Computed values

| compound | system | theory | remark | result |
|---|---|---|---|---|
| single Ni atom on free-standing graphene with an N-doped divacancy (4 rim C atoms replaced by N) | where it lands | r2SCAN+rVV10 | this method missed its lab check | atom–sheet distance, measured from the sheet's mid-plane 0.01 Å |
| one Rh atom on a suspended graphene membrane with two adjacent carbon atoms missing | where it lands | r2SCAN+rVV10 | this method missed its lab check | atom–sheet distance, measured from the sheet's mid-plane 0.78 Å |
| one In atom on free-standing pristine monolayer 1T-PtSe2 | at the transition state for passing through | r2SCAN+rVV10 | - | atom–sheet distance, measured from the sheet's mid-plane 0.49 Å; Bader partial charge of indium 1.15 e; Hirshfeld spin moment of In 0.00 Bohr magnetons; total spin magnetic moment 1 Bohr magnetons; nearest-neighbour In–Pt distance 2.53 Å; nearest-neighbour In–Se distance 2.54 Å |
| Y (single atom) / free-standing pristine 1L 1T-PtSe$_{2}$ | where it lands | r2SCAN+rVV10 | this method missed its lab check | atom–sheet distance, measured from the sheet's mid-plane 1.74 Å |